compound	symmetry	case	functional	remark	result
tiemannite (mercury selenide)	-	(1 1 0) surface, t_film = 8.9 Å	RPBE	doubtful: it includes the strain energy of another functional's geometry	surface energy per unit area 0.1 J/m²
NiPd	#99	point defect Ag_{Pd} (site 2 of 3), with 16.7% silver	DFT (PBEsol)	-	density of states within about 0.4 eV of the Fermi energy 1.382 states/eV per atom; net spin magnetisation per cell 5.201 Bohr magnetons; largest local spin magnetic moment μ_spin 0.720 Bohr magnetons
cubic silver oxide	-	(1 1 1) surface, t_film = 13.6 Å	DFT (PBEsol)	-	surface energy per unit area 0.6 J/m²
NbVP2	#44	(0 1 0) surface, t_film = 8.2 Å	DFT (PBE)	-	surface energy per unit area 2.6 J/m²
WMoTe4	#59	-	rev-vdW-DF2	doubtful	m_e* 0.47 m_e
anti-rutile dititanium nitride	-	(1 0 0) surface, t_film = 12.4 Å	DFT (PBE)	-	density of states within about 0.2 eV of the Fermi energy 0.890 states/eV per atom
SnGeO4	#113	point defect Vac_{Sn}⁰, 24 atoms per supercell	DFT (PBEsol)	-	net spin magnetisation per cell 3.969 Bohr magnetons; largest local spin magnetic moment μ_spin 0.500 Bohr magnetons
Ta3NbN4O4	#8	point defect Ta_{i}⁰, 36-site supercell, all Δμ = 0 relative to the elemental phases	r2SCAN+D3(BJ)-ATM	doubtful: it includes the strain energy of another functional's geometry	E_f 1.6 eV
cesium thallium trichloride	#225	-	PET-OMat-S (machine-learned potential)	-	volume 36 Å^3/atom
MnCoPdNi	Pmm2	(110) surface, 8.5 Å film	DFT (r2SCAN)	-	net magnetic moment μ 1.7 Bohr magnetons per atom
MgZn3S3Se	#8	(0 1 0) surface, t_film = 7.8 Å	DFT (PBEsol)	-	calculated bandgap 2.6 eV
NbWS2Se2	#8	-	PBE+D3(BJ)	doubtful	density of states within about 0.4 eV of the Fermi energy 0.442 states/eV per atom